DFT results

1. tetragonal InP in I4/m, #87: optB86b-vdW density of states within about 0.2 eV of the Fermi level 0.406 states/eV per atom
2. cubic Pt6AuMn in Fm-3m, #225: PBEsol (remark: not the ground state) net moment 0.6 μB per atom
3. trigonal BaCd2O3 in P-3m1, #164: PBEsol volume 15 Å³ per atom
4. tetragonal HfTaAg in P4/nmm, #129: AM05 density of states within about 0.2 eV of the Fermi level 0.831 states/eV per atom
5. tetragonal Ti2Co in I4/mcm, #140: PBEsol+DMFT largest lasting moment of a d shell in the paramagnet 0.194 μB, largest instantaneous moment of a d shell 1.651 μB, mass enhancement of the quasiparticles 1.249
6. tetragonal YCu5Te in P4/mmm, #123, in the unit cell of YPd5Te: HISS density of states within about 0.2 eV of the Fermi level 0.381 states/eV per atom
7. tetragonal AgInSiTe4 in I-4, #82: r2SCAN+D3(BJ) (remark: doubtful) mean electron mass 0.51 electron masses
8. moissanite-6H (SiC), +1% equibiaxial strain in (11-20): HSE06 theoretical band gap 2.8 eV [experimental value: unstrained SiC (α (mainly 6H), P63mc): band gap = 2.86 eV (298 K)]
9. cubic SrAgRhH6 in F-43m, #216: PET-OMAD-S (machine-learned potential) volume 10 Å³ per atom
10. anticotunnite Li2O, -1.2% equibiaxial strain in (001): r2SCAN longest distance from Li to its first shell of neighbours 2.046 Å, strain normal to the (001) plane 0.571 %
11. rhombohedral BaSiF6 in R-3m, #166: HSE06 theoretical smallest direct gap 10.16 eV
12. MgMnPt2 in Cmmm: PBEsol+DMFT largest lasting moment of a d shell in the paramagnet 3.986 μB, largest instantaneous moment of a d shell 4.080 μB